DFT results

low-density non-crystalline InGaZnO4 (mass density 5.53 g/cm³), O atom (neighbours Ga at 1.84 Å (which has 4 O), Zn at 1.96 Å (4 O), In at 2.15 Å (5 O)), quenched sample no. 4, free of defects, convolved with a 1 eV broadening function, energies calibrated on the observed peak of ZnO / r2SCAN with half a core hole (remark: such values missed their lab check; a learned potential made the glass) / O K-edge absorption onset at a cross section of 0.25 Mb: 531.70 eV / intensity-weighted mean energy of the O K-edge absorption (528–548 eV): 538.79 eV / O K-edge NEXAFS peak position (1st of 4): 533.4 eV / hν at the 2nd of 4 O K-edge absorption maxima: 538.2 eV / position of the 3rd of 4 oxygen K-edge X-ray absorption peaks: 540.5 eV / oxygen K-edge absorption peak energy (4th of 4 peaks): 545.3 eV
amorphous Ga2O3, O atom (bonded to 3 Ga at 1.85 to 2.16 Å), defect-free, quenched sample 1 / r2SCAN (remark: such values missed their lab check; a learned potential made the glass) / ¹⁷O QCC (C_Q): -4.75 MHz / EFG asymmetry parameter η: 0.54
ZnSe (F-43m), slip by 1/6[11-2] on (111), in the glide set, with 10×10²⁰ free electrons per cm³ / LDA on r2SCAN geometries (remark: not checked against measurements) / unstable stacking energy, atoms relaxed only perpendicular to the fault plane: 809 mJ/m² / GSFE at full slip (normal relaxation only): 33.0 mJ/m²
Sn substituting for Ru at the Σ3 (112)[1-10] symmetric tilt grain boundary in CsCl-type RuAl, substituting for Ru 1.3 Å from the boundary plane, one solute atom per 0.87 nm² / r2SCAN (remark: not checked against measurements; the host has moments that may be an artifact) / energy change on moving the solute from a substitutional site in bulk RuAl to the segregation site: -0.60 eV
hydroxylated m-HfO2(-111) slab with 2.3 singly coordinated and 2.3 bridge-bonded OH groups per nm² of surface, surface Hf atom (bonded to 6 O, and to Br of the adsorbate; 1.9 Å below the adsorbate-free surface's top heavy atom) beside the adsorbed product of the step O-HfBr3* + H2O → O-HfBr2(OH)* + HBr (earlier: HfBr4 binds at O-H and loses Br as HBr), θ = 0.76 nm⁻² / r2SCAN on r2SCAN+rVV10 geometries (remark: the product may have lower forms) / ground-state QTAIM charge of Hf: 2.62 e / Q_Bader of Hf (final state, incl. core-hole charge): 2.74 e
SiH2(NEt2)2 adsorbed on α-cristobalite SiO2(101) with 2.4 OSiMe3 and 2.4 OH per nm², molecularly adsorbed at 0.61 per nm² / rev-vdW-DF2//r2SCAN+rVV10 (remark: not checked against measurements; one of several forms of this termination) / adsorption energy (negative if bound): -0.57 eV
the aqueous cleavage of the Hf-O bond of Hf(OH)3-OSi(OH)3 (a cluster model of a silicate of Hf) by HF2⁻, 3 further explicit waters, etchant at 1 mol/L, a path on which the metal first binds the new group / ωB97M-V/SMD//B3LYP-D4 (remark: this method missed its lab check; rough, as its top isn't a saddle; the metal has fewer neighbors than in many solids, so may react far more easily than its film; the metal may hold too few waters; ωB97M-V's barriers on metals are below measured ones; forms with a further bridge, which can be much lower, were left out) / activation free energy at 25 °C (largest rise from the reactants or any earlier minimum): 61.4 kJ mol⁻¹ / log10(k_Eyring/s⁻¹) per bond at 25 °C with 1 mol/L etchant: 2.0
In-Ga-Zn oxide (amorphous, 3:2:1 metal atomic ratio), O atom (bonded to 2 In and 1 Zn at 1.95 to 2.16 Å), defect-free quenched configuration #2 / r2SCAN with semicore states (remark: such values missed their lab check; a learned potential made the glass) / ¹⁷O QCC (C_Q): 3.12 MHz